Simulation summary

According to MACE-MPA-0 (machine-learned potential), ScHfSnN in #186 has a frequency of the lowest Γ-point optical mode (negative values denote imaginary frequencies) of 54.74 cm^-1.